Calculated properties

With SevenNet-0 (machine-learned potential), we obtain for Sc3Cd2AgSn3 [Amm2] a bulk elastic modulus of 67 GPa.
Calculations on an ultrathin sheet of Tl2O [R-3m] (2 layers) with r2SCAN+D4 yield an E_vac − E_CBM of 3.8 eV.
As measured, Si3N4 (amorphous) has a band gap of 5.0 eV (approximate value). Calculations on β-Si3N4 with DFT-r2SCAN yield a theoretical width of the largest electronic gap close to EF of 4.937 eV and a theoretical HOMO-LUMO energy gap ΔEHL of 4.937 eV.
Calculations on the (010) β-WP2 surface (5.6 Å film) with DFT-PBE yield a D(E) averaged from about 0.2 eV below to about 0.2 eV above EF of 0.755 states/eV per atom.
With r2SCAN+D3(BJ), we obtain for an ultrathin sheet of In3Ga3Se5Te [Cm] (2 layers) (remark: doubtful) an ionization potential of 5.5 eV.
Calculations on a neutral C vacancy in HfZrCO [R3m] (28-atom cell, from the pure elements) with r2SCAN+SOC (remark: doubtful: it includes the strain energy of another functional's geometry) yield an energy of formation of 3.3 eV.
With GFN1-xTB (tight binding), we obtain for Ga4N3As [Pmm2] a V/N of 15 Å^3/atom.
Experimentally, Bi2Te3 (R-3m) has an ionisation energy of 5.3 eV (photoemission threshold). Calculations on an ultrathin sheet of Bi2Te3 [R-3m] (3 layers) with DFT (LDA) yield an ionization potential of 5.2 eV.